Calculations on the reaction Hf(NMe2)4 → HfC8H24N4(H)* (in which the surface's O-H bond parts, with what it took from the surface in brackets; Hf(NMe2)4 = tetrakis(dimethylamido)hafnium) at a full inhibitor layer of 1,2-ethanedithiol (bound by ethanedithiol + OH* → C2H5S2* + H2O; 3.3 per nm²), less one molecule per cell, on amorphous HfO2 with 6.7 OH/nm² (surface cell area 1.19 nm², p = 10 Pa) with transition-state theory on rev-vdW-DF2//r²SCAN+rVV10 (remark: not checked against measurements; from a constrained structure, not a true saddle; one patch of a glass that a learned potential made; the product can fall back, so it assumes a further step that takes 1 s; with estimated vibrations) yield a log10 of the net rate per site in s⁻¹ at 150 °C, ignoring competing reactions of -3.8, a log10 of the net rate per site in s⁻¹ at 250 °C, ignoring competing reactions of -7.1 and a log10 of the net rate per site in s⁻¹ at 350 °C, ignoring competing reactions of -9.3.
Calculations on the reaction [C5H9O2]* + Ru(tmm)(CO)3 → [C5H9O2]Ru(tmm)(CO)2* + CO (Ru(tmm)(CO)3 = tricarbonyl(trimethylenemethane)ruthenium) at a full inhibitor layer of pivalic acid (bound by tBuCOOH → C5H9O2* + ½ H2; 3.4 per nm²) on bare Cu(111) (1.48 nm² cell, gas at 10 Pa) with transition-state theory on rev-vdW-DF2//r²SCAN+rVV10 (remark: not checked against measurements; a higher saddle may lie on the way; an unconfirmed saddle; with estimated vibrations) yield a log10 of the net rate per site in s⁻¹ at 150 °C, ignoring competing reactions of -32.4, a log10 of the net rate per site in s⁻¹ at 250 °C, ignoring competing reactions of -26.4 and a log10 of the net rate per site in s⁻¹ at 350 °C, ignoring competing reactions of -22.3.
Calculations on the reaction O-H* + Hf(NMe2)4 → O-Hf(NMe2)3* + HNMe2 (Hf(NMe2)4 = tetrakis(dimethylamido)hafnium) at a full inhibitor layer of (dimethylamino)dimethyl(octyl)silane (bound by SiMe2(nOct)(NMe2) + H* → SiC10H23* + C2H7N; 2.8 per nm²), less one molecule per cell, on amorphous SiO2 with 4.1 OH per nm² (1.45 nm² cell, gas at 10 Pa) with transition-state theory on optB88-vdW//r²SCAN+rVV10 (remark: not checked against measurements; one patch of a glass that a learned potential made; the reference layer relaxed to a lower form; the slab has a lower form; with estimated vibrations) yield a log10 of the net rate per site in s⁻¹ at 150 °C, ignoring competing reactions of -1.0, a log10 of the net rate per site in s⁻¹ at 250 °C, ignoring competing reactions of -2.1 and a log10 of the net rate per site in s⁻¹ at 350 °C, ignoring competing reactions of -2.7.
Calculations on the reaction [C6H5O]* + MoCl5 → Cl* + [C6H5O]MoCl4 at a full inhibitor layer of phenol (bound by phenol → C6H5O* + ½ H2; 5.6 per nm²), less one molecule per cell, on TiN (100), bare (surface cell area 1.78 nm², p = 10 Pa) with transition-state theory on optB88-vdW//r²SCAN+rVV10 (remark: not checked against measurements; each molecule is taken to wait as the bound ion; from a constrained structure, not a true saddle; its electronic state is in doubt; the adsorbed precursor is ionized, so this holds only at about one per cell; the top may be a constrained point on the way into the layer; with estimated vibrations) yield a log10 of the net rate per site in s⁻¹ at 250 °C, ignoring competing reactions of -8.6, a log10 of the net rate per site in s⁻¹ at 400 °C, ignoring competing reactions of -4.2 and a log10 of the net rate per site in s⁻¹ at 550 °C, ignoring competing reactions of -3.1.